[rev-vdW-DF2//r2SCAN+rVV10] H/Si₀.₅Ge₀.₅(100)-(2×1) at a coverage of one H on each dimer atom, etch step (*Si)SiH3 + H(g) → *Si• + SiH4(g) (H• breaking the last Si-Si back bond; once the site has reacted with 2 H2), at a site with one Si that starts bonded to H at 1.48, H at 1.49, H at 1.49 and Si at 2.35 Å, whose 2.35 Å bond breaks, 1.22 nm² cell (remark: r2SCAN+rVV10 missed its lab check on barriers; no saddle was found; one random arrangement of the alloy; semilocal DFT tends to lower or remove radicals' barriers): overall barrier (largest rise from any state to a later one, desorption included) = 0.29 eV
[BEEF-vdW on rescaled rev-vdW-DF2 geometries] outward diffusion of B at the ferromagnetic Co(0001) surface, 2.1 B atoms/nm², from its most stable site up to 2.15 Å deep to that on the surface (remark: not checked against measurements): overall barrier (without zero-point energy) = 1.54 eV